DFT results

Within harmonic transition-state theory on r2SCAN+rVV10//rev-vdW-DF2, AlH(CH3)2* → AlH(CH3)* + CH3* on Al-terminated γ-TiAl(110) (remark: the same calculation in rev-vdW-DF2 missed its lab check on barriers; only an estimate, as no saddle converged; the slab's lower magnetic state isn't used) is found to have a log10 k_fwd (s⁻¹) at 200 °C of 9.1, a log10 k_fwd (s⁻¹) at 300 °C of 9.7, a log10 k_fwd (s⁻¹) at 400 °C of 10.2, a log10 of the site-normalized backward rate constant in s⁻¹ at unit coverages, 300 °C of 10.0 and a log10 of the reactive sticking coefficient at 300 °C of 0.0. the loss of one H atom from adsorbed RuO(C2H5)F3 to the Ru(0001) surface, leaving RuO(C2H4)F3* and H* was studied in harmonic transition-state theory on rev-vdW-DF2 (remark: this method missed its lab check on barriers), where its log10 k_fwd (s⁻¹) at 200 °C equals 5.8, its log10 k_fwd (s⁻¹) at 300 °C equals 6.9, its log10 k_fwd (s⁻¹) at 400 °C equals 7.8 and its log10 of the site-normalized backward rate constant in s⁻¹ at unit coverages, 300 °C equals 4.6. Within harmonic transition-state theory on optB88-vdW//rev-vdW-DF2, SiH2Br2(ads) → SiHBr2(ads) + H(ads) on Si-terminated tetragonal WSi2(112) (remark: the same calculation in rev-vdW-DF2 missed its lab check on barriers) is found to have a log10 k_fwd (s⁻¹) at 200 °C of 6.3, a log10 k_fwd (s⁻¹) at 300 °C of 7.3, a log10 k_fwd (s⁻¹) at 400 °C of 8.1, a log10 of the site-normalized backward rate constant in s⁻¹ at unit coverages, 300 °C of -3.5 and a log10 of the reactive sticking coefficient at 300 °C of -4.7. the reaction CpH* → (Cp)* + H* on Ru/Si-terminated CsCl-type RuSi(110) was studied in harmonic transition-state theory on r2SCAN+rVV10//rev-vdW-DF2 (remark: the same calculation in rev-vdW-DF2 missed its lab check on barriers), where its log10 k_fwd (s⁻¹) at 200 °C equals 3.6, its log10 k_fwd (s⁻¹) at 300 °C equals 5.4, its log10 k_fwd (s⁻¹) at 400 °C equals 6.7, its log10 of the site-normalized backward rate constant in s⁻¹ at unit coverages, 300 °C equals 6.5 and its log10 of the reactive sticking coefficient at 300 °C equals -0.3. Within harmonic transition-state theory on rev-vdW-DF2, the bond-breaking step that turns adsorbed CH3O into adsorbed CH3 plus oxygen adatom on N/Ti-terminated TiN(100) (remark: this method missed its lab check on barriers; a structure isn't fully relaxed) is found to have a log10 k_fwd (s⁻¹) at 200 °C of -7.8, a log10 k_fwd (s⁻¹) at 300 °C of -4.1, a log10 k_fwd (s⁻¹) at 400 °C of -1.5 and a log10 of the site-normalized backward rate constant in s⁻¹ at unit coverages, 300 °C of -4.8. Within harmonic transition-state theory on r2SCAN+rVV10//rev-vdW-DF2, the reaction Al(acac)(CH3)2* → Al(CH3)2* + acac* on Al-terminated RuAl(100) (acac: acetylacetonate) (remark: the same calculation in rev-vdW-DF2 missed its lab check on barriers; DFT didn't follow the whole path) is found to have a log10 k_fwd (s⁻¹) at 200 °C of -8.0, a log10 k_fwd (s⁻¹) at 300 °C of -4.0, a log10 k_fwd (s⁻¹) at 400 °C of -1.2, a log10 of the site-normalized backward rate constant in s⁻¹ at unit coverages, 300 °C of 11.1 and a log10 of the reactive sticking coefficient at 300 °C of -1.3. Within harmonic transition-state theory on rev-vdW-DF2, the reaction Ir(cod)* + O* → Ir* + cyclo[CH(O)CH2CH2CHCHCH2CH2CH]* on Ir(211) (cod: 1,5-cyclooctadiene) (remark: this method missed its lab check on barriers; a much lower path may exist; only an estimate, as no saddle converged; further bonds break past the saddle) is found to have a log10(kf/s⁻¹) at 200 °C, per site at unit coverages of -23.8, a log10(kf/s⁻¹) at 300 °C, per site at unit coverages of -17.3, a log10(kf/s⁻¹) at 400 °C, per site at unit coverages of -12.8 and a log10 of the site-normalized backward rate constant in s⁻¹ at unit coverages, 300 °C of -6.8. Within harmonic transition-state theory on rev-vdW-DF2, the conversion of Ta(NH2)Cl3* to Ta(HCl)(NH)Cl2* on N-terminated ε-TaN(10-11) (remark: this method missed its lab check on barriers) is found to have a log10 k_fwd (s⁻¹) at 200 °C of -4.7, a log10 k_fwd (s⁻¹) at 300 °C of -1.5, a log10 k_fwd (s⁻¹) at 400 °C of 0.8 and a log10 kr (s⁻¹) for the reverse reaction at 300 °C of 6.7. Within harmonic transition-state theory on RPBE//rev-vdW-DF2, the reaction BBB* → B2* + B* on Si-terminated NiSi2(111) (remark: the surface itself rearranges) is found to have a log10 k_fwd (s⁻¹) at 200 °C of 3.1, a log10 k_fwd (s⁻¹) at 300 °C of 4.9 and a log10 k_fwd (s⁻¹) at 400 °C of 6.2. the reaction cyclo[C(CHCH2)CHCH(O)CHCHCH]* + O* → cyclo[C(CCH2)CHCH(O)CHCHCH]* + OH* on Mo(111) was studied in harmonic transition-state theory on rev-vdW-DF2 (remark: this method missed its lab check on barriers), where its log10(kf/s⁻¹) at 200 °C, per site at unit coverages equals 2.8, its log10(kf/s⁻¹) at 300 °C, per site at unit coverages equals 4.6, its log10(kf/s⁻¹) at 400 °C, per site at unit coverages equals 5.8 and its log10 of the site-normalized backward rate constant in s⁻¹ at unit coverages, 300 °C equals 10.7. Sc(C2H4)Cl2* dissociation into ScCl2* and C2H4* on the Al/Sc-terminated Al3Sc(111) surface was studied in harmonic transition-state theory on rev-vdW-DF2 (remark: this method missed its lab check on barriers), where its log10 k_fwd (s⁻¹) at 200 °C equals 9.5, its log10 k_fwd (s⁻¹) at 300 °C equals 10.4, its log10 k_fwd (s⁻¹) at 400 °C equals 11.0 and its log10 of the site-normalized backward rate constant in s⁻¹ at unit coverages, 300 °C equals 9.7. CHCHCHCHCH* → CHCHCH* + C2H2* on Cu(111) was studied in harmonic transition-state theory on rev-vdW-DF2 (remark: this method missed its lab check on barriers), where its log10 k_fwd (s⁻¹) at 200 °C equals -0.9, its log10 k_fwd (s⁻¹) at 300 °C equals 1.5, its log10 k_fwd (s⁻¹) at 400 °C equals 3.3 and its log10 of the site-normalized backward rate constant in s⁻¹ at unit coverages, 300 °C equals 7.8.